crystal; space group; system; functional; remark; surface energy [J/m²]
LiAsSe2; C2/m; (110)-oriented surface, 5.4 Å thick film; PBEsol; -; 0.17
AgCu2Al3; P2/m; (110) surface, 7.1 Å film; PBEsol; -; 0.85
tantalum niobium carbide (TaNbC2); P-6m2; (11-20)-oriented surface, 7.6 Å thick film; PET-OMAD-S (machine-learned potential); -; 2.54
tungsten molybdenum nitride (WMoN); I-4m2; (100)-oriented surface, 8.5 Å thick film; SevenNet-l3i5 (machine-learned potential); -; 1.84
epsilon-Ag3Sn; Pmmn; (001) surface, 10.5 Å film; PBE; -; 0.55
Pb4SSe3; P4/mmm; (110)-oriented surface, 6.0 Å thick film; PBE; doubtful: it includes the strain energy of another functional's geometry; 0.17
wurtzite AlSb; -; (11-20)-oriented surface, 10.9 Å thick film; RPBE; doubtful: it includes the strain energy of another functional's geometry; 0.40
yttrium scandium aluminum oxide (Y2ScAlO6); R-3; (11-20)-oriented surface, 5.5 Å thick film; LDA; doubtful: it includes the strain energy of another functional's geometry; 1.37
intermetallic CoCu3; Cmcm; (001)-oriented surface, 3.5 Å thick film; MACE-MPA-0 (machine-learned potential); -; 1.63
GaAl4P5; I-4m2; (100) surface, 3.9 Å film; r2SCAN; doubtful: it includes the strain energy of another functional's geometry; 0.80
umangite (Cu3Se2); -; (100)-oriented surface, 6.2 Å thick film; PET-OMat-S (machine-learned potential); -; 1.00
intermetallic Mo2Ga5; P4/mbm; (100)-oriented surface, 9.1 Å thick film; LDA; doubtful: it includes the strain energy of another functional's geometry; 1.77